DFT results

| formula | symmetry | system | method | remark | result | experimental value |
|---|---|---|---|---|---|---|
| Se3 Te1 W2 | Imm2, #44 | biaxially strained by -0.5% in the (010) plane | PBE+D3(BJ) | - | average volume per atom 20.9 Å^3/atom | - |
| Se5 Te1 Ti3 | P3m1, #156 | - | r2SCAN+D3(BJ) | - | density 5.422 g/cm³; average distance from each atom to its closest neighbor 2.569 angstrom; cell parameter a 3.567 angstrom; lattice parameter c 18.51 angstrom; mean Ti-site bond distance (CN = 6) 2.584 angstrom | - |
| GeSiC2 | P3m1 | on the lattice of SnSiC2 | DFT (PBE) | - | computed E$_g$^dir 2.745 eV | - |
| Cr1 Na1 Te2 | R$\bar{3}$m, #166 | - | DFT (LDA) | doubtful: it includes the strain energy of another functional's geometry | formation energy per atom -0.37 eV atom⁻¹ | - |
| pyrochlore La2Ti2O7 | Fd-3m | - | SCAN | - | computed E$_g$^dir 3.337 eV | La2Ti2O7 (P21): optical gap = 4.0 eV |
| orthorhombic ZnSiN$_2$ | - | +0.75% strain applied along the [100] axis | DFT (PBEsol) | - | min. optical phonon freq. at Γ (imag. as negative) 139.7 cm^-1; mean high-frequency relative permittivity 5.166; mean long-wavelength refractive index 2.273 | ZnSiN2 (Pna21): refractive index = 2.179 (film, at 676.4 nm, in the basal plane, TE min guided mode, assumed to be n_x) |
| MgMnO2 | P3m1 | - | hybrid DFT (HSE06) | - | net magnetization 1.25 Bohr magnetons per atom | - |
| Ga2 Te3 | - | isolated sheet, lattice parameters set to In$_2$Te$_3$ values | PBE+D4 | - | WF 5.35 eV | - |
| BiSb3S6 | - | sheet, +1.6% biaxial strain in its plane | DFT (LDA) | - | electron affinity χ 5.52 eV | - |
| La1 Na1 O6 Zr2 | Cm, #8 | - | DFT (LDA) | - | density 5.403 g/cm³; average distance from each atom to its closest neighbor 2.107 angstrom; cell parameter a 5.776 angstrom; unit-cell parameter b 5.701 angstrom; lattice parameter c 8.221 angstrom; conventional unit-cell parameter β 90.23 deg | - |
| Nb2MoVO8 | Pm | -1% uniaxial strain along [100] | DFT (PBEsol) | - | computed band gap 0.00 eV | - |
| MgTe | P63mc | at 3 GPa | DFT (PBE) | - | average volume per atom 32.0 Å^3/atom | - |
| Ge2 Se1 Te1 | - | isolated sheet, ε$_{biax}$ = +2% in plane | HSE06@PBE | - | E$_{vac}$ − E$_{VBM}$ 4.63 eV | - |
| Ge1 Hf1 Nb1 Si1 | Pmmm, #47 | - | DFT (PBEsol) | - | average DOS within approximately ±0.2 eV of the Fermi level 0.567 states/eV per atom; average v$_F$ 5.271 10⁵ m/s | - |
| Co1 O1 Pd1 S1 | R3m, #160 | -1.2% strain applied along the [0001] axis | DFT (PBEsol) | - | mean transverse normal strain 0.519 % | - |
| Fe2SSe | P21/m | - | DFT (PBE) | - | net magnetization 0.00 Bohr magnetons per atom | - |
| Al2 Si2 Sr1 | P$\bar{3}$m1, #164 | - | PW91 | - | average DOS within approximately ±0.2 eV of the Fermi level 0.127 states/eV per atom | - |
| wurtzite ZnS | P6$_3$mc, #186 | - | GW (G0W0 from PBE) | - | computed band gap 3.21 eV | band gap = 3.91 eV (2H, 2 K, gap at Gamma) |
| Be2 Ge2 Pb1 | P4/nmm, #129 | +4.5% strain applied along the [100] axis | DFT (PBEsol) | - | E$_{strained}$ − E$_{unstrained}$ 4.738 meV atom⁻¹; axial stress under uniaxial loading (tensile positive) 2.182 GPa | - |
| Cu7 In3 | C2, #5 | -2% strain applied along the [010] axis | DFT (PBEsol) | - | average DOS within approximately ±0.2 eV of the Fermi level 0.260 states/eV per atom | - |
| F14 Ge1 Si1 Tl6 | Cmmm, #65 | +2.4% biaxial (100) strain at constant perpendicular cell length | DFT (PBEsol) | - | conduction-band effective mass 0.49 m_0 | - |
| C2 In2 La3 Zr3 | P$\bar{4}$m2, #115 | - | MACE-MPA-0 (machine-learned potential) | - | average volume per atom 23.1 Å^3/atom | - |
| Co1 Ga5 Ti1 | P4/mmm, #123 | - | DFT (r2SCAN) | - | average DOS within approximately ±0.2 eV of the Fermi level 0.370 states/eV per atom | - |
| Mn2Fe3 | C2/m | - | DFT (PBEsol) | doubtful: it includes the strain energy of another functional's geometry | formation energy per atom 0.09 eV atom⁻¹ | - |